First-principles data

[scattering in proportion to the density of states in r2SCAN with spin-orbit coupling] SrCaSn in Pnma, temperature: 600, doping: 18: thermopower at 600 K for electron doping of 10¹⁸ cm⁻³ (scattering rate ∝ DOS) = -390 μV/K, Seebeck coefficient at 600 K and a hole concentration of 10¹⁸ cm⁻³ with a scattering rate proportional to the density of states = 106 μV/K
[scattering in proportion to the density of states in r2SCAN] chalcopyrite silver indium sulfide, temperature: 600, doping: 18: thermopower at 600 K for electron doping of 10¹⁸ cm⁻³ (scattering rate ∝ DOS) = -279 μV/K, Seebeck coefficient at 600 K and a hole concentration of 10¹⁸ cm⁻³ with a scattering rate proportional to the density of states = 534 μV/K